DFT results

| compound | symmetry | theory | formation energy [eV per atom] |
|---|---|---|---|
| La2SnO5 | Pnma | DFT-r2SCAN | -3.03 |
| KZnBe3F9 | P-6c2 | r²SCAN+rVV10 | -3.30 |
| Bi2O2(C4O4) | C2/m | DFT-r2SCAN | -0.88 |
| Fe4Ir | I4/m | DFT-r2SCAN | -0.13 |
| Y4AsTe3 | Cmmm | DFT-r2SCAN | -1.64 |
| Na2CdPb | F-43m | DFT-r2SCAN | -0.24 |
| Si(SeO4)2 | C2/c | r²SCAN+rVV10 | -1.08 |
| Cu2MgIn2S5 | Cm | r²SCAN+rVV10 | -0.82 |
| antiperovskite Mg3SbN | - | DFT-HSE06 | -0.69 |
| Ba2Sn3O8 | C2/m | r²SCAN+rVV10 | -2.35 |
| BaCu3Ga2 | Cmcm | DFT-r2SCAN | -0.25 |
| CuNbO3 | C2/m | r²SCAN+U | -2.25 |